Computed values

SiPCl (P1), Se substituting for Cl, 1 in 10 / MACE-MPA-0 (machine-learned potential) (remark: doubtful: it includes the strain energy of another functional's geometry) / energy of substitution: 0.73 eV
BaPtSb (barium platinum antimonide) (P-6m2), (11-20) face, 11.3 Å slab / GGA-PBEsol / electron work function: 3.57 eV
Br4 Cr4 O3 S1, two-dimensional crystal / GGA-PBEsol / total magnetic moment per atom: 1.00 μB/atom
CuInSe<sub>2</sub> (copper indium selenide) (R3m) / GGA-PBEsol / E<sub>f</sub>: -0.36 eV/atom; vs measured: CuInSe2 (I-42d): formation enthalpy -200 kJ/mol
MnO (manganese oxide) (R-3m), F substitutional on O, +4.5% (0001) epitaxial strain, dopant fraction 1/16 / GGA-PBE (remark: doubtful) / cell spin magnetic moment: 0.000 μB / maximum site-projected spin moment: 4.074 μB
sellaite (MgF<sub>2</sub>), (001) face, 7.5 Å slab / PW91 / electron affinity χ: 1.79 eV
Ba5Sn3 (Fmmm), Ga substituting for Sn (8-fold site), 1 in 12 / GGA-PBEsol / lattice parameter a: 12.49 Å / unit-cell edge length b: 12.50 Å / c: 16.99 Å / average distance from the dopant site to its 8 nearest neighbors: 3.619 Å / relative variation of the volume per atom: -0.339 %
Co-Fe compound CoFe (Cmme), (001) face, 7.9 Å slab / PW91 / density of states N(E) averaged over approximately E<sub>F</sub> ± 0.2 eV: 1.304 states/eV per atom / electron spin polarization in an energy window around E<sub>F</sub>: -70.78 % / maximum site-projected spin moment: 2.583 μB
Tl-Pb compound TlPb (R-3m) / PW91 / density of states N(E) averaged over approximately E<sub>F</sub> ± 0.4 eV: 0.447 states/eV per atom
ordered CdSe<sub>0.5</sub>Te<sub>0.5</sub>(11-20) surface (P3m1), 6.6 Å slab / MACE-MPA-0 (machine-learned potential) / E<sub>surf</sub>: 0.19 J/m2
ScGa<sub>3</sub>O<sub>6</sub> (scandium gallium oxide) (R3) / PBE0 / computed band-gap energy: 5.84 eV
ordered Zr<sub>0.25</sub>Hf<sub>0.75</sub>O<sub>2</sub>(100) surface (Cmmm), 10.3 Å slab / revPBE / computed band-gap energy: 2.68 eV
Al-Cu compound Al<sub>2</sub>Cu (Cmcm), (010) face, 17.5 Å slab / GGA-PBE / computed band-gap energy: 0.00 eV; vs measured: bulk Al2Cu (Al2Cu type, I4/mcm): band gap 0 eV (a metal, no gap)
Co-Ni-Al compound CoNiAl<sub>2</sub> (P2<sub>1</sub>), (001) face, 13.7 Å slab / GGA-PBEsol / E<sub>surf</sub>: 2.73 J/m2
rutile GeO<sub>2</sub>(001) surface (P4<sub>2</sub>/mnm), 5.8 Å slab / PBEsol+D3(BJ) / electron affinity χ: 5.70 eV
CaI<sub>2</sub> (calcium iodide) (Pnnm), (001) face, 11.4 Å slab / r²SCAN / computed band-gap energy: 4.00 eV; vs measured: bulk CaI2 (P-3m1): band gap 6.0 eV